rev-vdW-DF2//r²SCAN+rVV10 predicts that the etch step (*O)3Si(NH2) + HF(g) + H2O(g) → (*O)2SiF(NH2) + *OH + H2O(g) (HF breaking the Si-O back bond, with H2O as the proton's relay) on α-cristobalite SiO2(101) with 4.9 NH2 per nm² (1.63 nm² cell) (remark: r2SCAN+rVV10 missed its lab check on barriers; a lower path may exist; the surface is metastable, as it has a lower form) has an activation barrier (from the adsorbed state) of 1.46 eV, a transition-state energy (relative to the separated reactants) of 0.18 eV and a reverse barrier (from the adsorbed products) of 0.21 eV.